Computed values

Within DFT-r2SCAN, a Sn₂Cu₂Ca(111) slab (space group P4/nmm, no. 129) is found to have a workfunction of 4.00 eV. an Al₃TaZr₄(112) slab (space group I4/mcm, no. 140) was studied in DFT-PBEsol, where its workfunction equals 4.05 eV. a Nb₇B₆C₃(131) slab (space group Cmmm, no. 65) was studied in DFT-r2SCAN, where its workfunction equals 4.00 eV. Within vdW-DF3-opt2, a Sr₄Te₃(0001) slab (space group R3̄m, no. 166) is found to have a workfunction of 3.43 eV. an iron monoaluminide(210) slab (space group P4/mmm, no. 123) was studied in DFT-r2SCAN, where its workfunction equals 4.30 eV. Within DFT-PBEsol, the (11-22) surface of Nb2Co3Ge (space group P63/mmc) (no spin) is found to have a workfunction of 4.52 eV. Within DFT-r2SCAN, a VNi₂Te₃(101̄) slab (space group P2₁/m, no. 11) is found to have a workfunction of 4.77 eV. Within r2SCAN+rVV10, a GaCuSr(201) slab (space group P2₁3, no. 198) is found to have a workfunction of 3.30 eV. Within DFT-r2SCAN, the (10-10) surface of Lu6TaBi2 (space group P-62m) is found to have a workfunction of 3.17 eV. The (001) surface of HfPdGe (space group P21/m) was studied in DFT-r2SCAN, where its workfunction equals 4.37 eV. Within DFT-r2SCAN, a GaCuMn(101̄2) slab (space group P6₃/mmc, no. 194) is found to have a workfunction of 4.43 eV. Within r2SCAN+rVV10, an ordered Hf₂In₂.₅Al₀.₅(001) slab (space group C2/m, no. 12) is found to have a workfunction of 4.36 eV. a CuHf₄Si₄(001) slab (space group C2/m, no. 12) was studied in DFT-r2SCAN, where its workfunction equals 4.14 eV. Within DFT-r2SCAN, a Rh₃Ni₂La(213̄1) slab (space group P6/mmm, no. 191) (non-spin-polarized) is found to have a workfunction of 4.09 eV. a Ta₁₁CrN₁₂(101̄0) slab (space group R32, no. 155) was studied in DFT-PBEsol, where its workfunction equals 4.65 eV. a Co₇Fe₃(110) slab (space group P4/mmm, no. 123) was studied in DFT-r2SCAN, where its workfunction equals 4.86 eV.